DFT results

crystal & space group & case & functional & direction-averaged surface stress (tensile positive) [N/m] \\
\hline
Sc$_9$Mg$_3$O$_2$(0001) & P$\bar{3}$m1 & Sc$_3$Mg-terminated, with O beneath & r²SCAN & 0.7 \\
Mn$_2$VGe(110) & Fm$\bar{3}$m & Mn$_2$VGe-terminated, with Mn$_2$VGe beneath & r²SCAN & 1.2 \\
Ba$_2$Ca$_2$BiSbS(110) & I4mm & terminated by a half layer of Ca, with Ba$_2$BiSbS beneath & r2SCAN+rVV10 & 0.3 \\
Bi$_3$In$_3$S$_8$(10$\bar{1}$1) & R$\bar{3}$m & terminated by a half layer of Bi, with In beneath & r2SCAN+rVV10 & 1.0 \\
4H-Ge & P63/mmc & (0001) surface, ending in Ge over Ge, pattern: 2 of 2 that end so & r²SCAN & -0.2 \\
TiMoC$_2$(10$\bar{1}$1) & R$\bar{3}$m & terminated by a half layer of Ti, with C beneath & r²SCAN & -0.6 \\
SrCaZnSb$_2$(010) & Cmc2$_1$ & Sr-terminated, with Sb beneath & r2SCAN+rVV10 & 0.4 \\
La$_2$YRhAl$_3$Si$_2$(010) & Amm2 & La-terminated, with Si beneath & r²SCAN & 1.1 \\
beta-Ta(110) & P4$_2$/mnm & terminated by 2 Ta, with 2 Ta and 4 Ta beneath & r²SCAN & 3.1 \\
Co$_3$Ni$_8$(113) & C2/m & Co$_3$Ni$_8$-terminated, with Co$_3$Ni$_8$ beneath & r²SCAN & 2.2 \\
Y$_2$IrGe$_2$(20$\bar{1}$) & C2/m & Y-terminated, with YGe beneath & r²SCAN & 1.2 \\
Ir$_3$Ge(110) & I4/mcm & terminated by a half layer of Ir$_2$Ge$_2$, with Ir beneath & r²SCAN & 3.5 \\